First-principles data

## CdHg₄Te₅ (I4̄m2)
Stillinger-Weber (force field) results
volume: 33.8 Å³/atom

## NbAuAl (I4mm)
DFT (r2SCAN) results
volume: 16.6 Å³/atom

## CaLa₄Te₅ (I4/mmm)
DFT (r2SCAN) results
volume: 33.9 Å³/atom

## Co₂IrW (Cmcm)
DFT (r2SCAN) results
volume: 12.6 Å³/atom

## Au₅Cu₃ (Amm2)
EAM (force field) results
volume: 14.6 Å³/atom

## Cu2In (Cmcm)
r2SCAN+D4 results
volume: 14.7 Å³/atom

## Ag2Al2STe3 (C2)
DFT (PBEsol) results
volume: 27.3 Å³/atom

## Ti4Mn16AlGa3 (P-43m)
DFT (r2SCAN) results
remark: doubtful: the cells may be in different spin or electronic states, so their differences needn't come from the stated change
volume: 12.4 Å³/atom